Computed values

## interstitial O near the interface of amorphous SiO2 on amorphous InGaZnO4 (model 2), 6.3 Å into the amorphous InGaZnO4 from interface 2, bonded to 1 Ga + 1 In + 1 Zn at charge +2, bonded to 1 Ga + 1 In + 1 Zn at charge -2
TASK results
remark: one site in one model; a metastable level in HSE06; the glass itself may hold the carrier; the defect moves or rebonds away from this site; its depth differs with its charge; the same calculation in HSE06 missed its lab check
0/-1 trap level above the valence band edge of amorphous InGaZnO₄: 0.81 eV